Simulation summary

* bare W(110) versus amorphous Si3N4 with 4.3 NH2 and 4.3 NH per nm², initial uptake of tetrakis(dimethylamido)hafnium after the inhibitor thiophene (100 Pa; a full layer wherever it stays), precursor at 10 Pa: transition-state theory on optB88-vdW//r2SCAN+rVV10 (no better than guessing on published processes) (remark: r2SCAN+rVV10 missed its lab check on sticking probabilities; first steps on ideal surfaces, not a film's selectivity; one patch of a glass that a learned potential made; the slab has a lower form; this approach missed its lab check on selectivity; uptake on W(110) is rough) orders of magnitude by which uptake on W(110) is faster than on Si3N4 at 150 °C -8.7, orders of magnitude by which uptake on W(110) is faster than on Si3N4 at 250 °C -7.4, orders of magnitude by which uptake on W(110) is faster than on Si3N4 at 350 °C -6.3